DFT results

formula & space group & system & functional & remark & result \\
\hline
thermal ALD of IrSi on Si-terminated IrSi(011) (axes b < a < c) from IrF6, then SiH3N(CH3)2 & - & doses: 10 Pa for 2 s then 100 Pa for 10 s, with 5 s purges & a mean-field microkinetic model on RPBE//rev-vdW-DF2 (worse than guessing on published processes) & this model missed its lab check; some by-products' volatility is assumed; saturation is unsure, as dense layers rebuild the surface; self-limited growth; the amount may depend on the film's assumed reach & net areal density of Ir atoms added per cycle at 200 °C 3.3 atoms/nm²; net areal density of Si atoms added per cycle at 200 °C 4.3 atoms/nm²; net areal density of Ir atoms added per cycle at 300 °C 5.2 atoms/nm²; net areal density of Si atoms added per cycle at 300 °C 6.8 atoms/nm²; net areal density of Ir atoms added per cycle at 400 °C 9.7 atoms/nm²; net areal density of Si atoms added per cycle at 400 °C 13 atoms/nm² \\
aqueous Ge(SiH3)(OH)2-SiH3 + F⁻ reaction (Ge–Si cleavage, SiGe cluster model) & - & 1 further explicit water, etchant at 1 mol/L, associative path & LC-ωPBE-D3(BJ)/SMD//B3LYP-D4 & this method missed its lab check; the change with temperature is unreliable; with so few waters the separated reactants lie too high, so the etchant seems too reactive; ωB97M-V's barriers for Ge and SiGe are far above those from measured etch rates & decadic logarithm of the Eyring–Polanyi rate per bond in s⁻¹ at 80 °C with etchant at 1 mol dm⁻³ -3.4 \\
NbRh3 & P6_3/mmc & at the r2SCAN equilibrium geometry & PBEsol & - & ⟨v_F⟩ 5.25 ×10⁵ m/s \\
amorphous InGaZnO4 & - & O atom (bonded to 3 In and 1 Zn; 3.28 Å from the defect) at an O vacancy holding two H (charge +2; as one H on metal and a hydroxyl; the missing O was bonded to 1 Ga and 3 Zn; nearest metals Zn at 1.8 Å, Zn at 1.9 Å, Zn at 2.7 Å, Ga at 3.1 Å and In at 3.4 Å) & HSE06 on r2SCAN geometries & such values missed their lab check; a learned potential made the glass & electric quadrupole coupling constant C_Q of the O-17 nucleus -3.62 MHz \\